Simulation summary

Task: estimate the DD-PBE0 on HSE06 geometries result for Hf on Al's site next to Mg on Al's site in α-Al2O3 [R-3c] (charge -1, spin 1/2, about C3 symmetry, nucleus: O with 2 Al at 1.82 Å, 1 Mg at 2.13 Å and 1 Hf at 2.14 Å, 2.14 Å from the atom with the most spin, mean of 3 alike).
Answer: ¹⁷O Fermi contact term -8.17 MHz, electron–nuclear dipolar coupling constant T for ¹⁷O (A∥ = A$_{iso}$ + 2T) -2.68 MHz, electric quadrupole interaction constant eQV_zz/h of O-17 -2.89 MHz and Voronoi spin population of the atom 0.029 electrons

Task: estimate the HSE06 result for La on Hf's site next to Ti on Hf's site in HfZrO4 [Pc] (polar orthorhombic phase, Hf and Zr in alternate (001) planes, charge 0, spin 1/2, about C1 symmetry, nucleus: O with 1 Hf at 2.13 Å, 1 Ti at 2.16 Å, 1 O at 2.23 Å and 1 Zr at 2.26 Å, with the most spin) (remark: a lower, rearranged state exists).
Answer: ¹⁷O Fermi contact term -62.8 MHz, electron–nuclear dipolar coupling constant T for ¹⁷O (A∥ = A$_{iso}$ + 2T) -97.7 MHz, electric quadrupole interaction constant eQV_zz/h of O-17 -9.52 MHz, η 0.05, Voronoi spin population of the atom 0.622 electrons and PAW-sphere s spin population of the atom 0.012 electrons

Task: estimate the DD-PBE0 on HSE06 geometries result for a technetium atom occupying a hafnium lattice site in m-hafnium dioxide (charge 0, spin 3/2, about C1 symmetry, nucleus: O with 1 Tc at 2.13 Å and 3 Hf at 2.15 to 2.27 Å, 2.13 Å from the atom with the most spin).
Answer: ¹⁷O Fermi contact term -3.68 MHz, electron–nuclear dipolar coupling constant T for ¹⁷O (A∥ = A$_{iso}$ + 2T) 1.75 MHz, electric quadrupole interaction constant eQV_zz/h of O-17 -1.87 MHz and Voronoi spin population of the atom 0.058 electrons

Q: What does DD-PBE0 on HSE06 geometries give for Pd incorporated on the Zr sublattice (Pd$_{Zr}$) in m-ZrO$_2$ (charge +2, spin 1, about C1 symmetry, nucleus: O with 4 Zr at 2.16 to 2.33 Å, 3.99 Å from the atom with the most spin) (remark: a lower, rearranged state exists)?
A: The ¹⁷O Fermi contact term is -3.07 MHz, the electron–nuclear dipolar coupling constant T for ¹⁷O (A∥ = A$_{iso}$ + 2T) is -2.62 MHz, the electric quadrupole interaction constant eQV_zz/h of O-17 is -0.82 MHz and the Voronoi spin population of the atom is 0.027 electrons.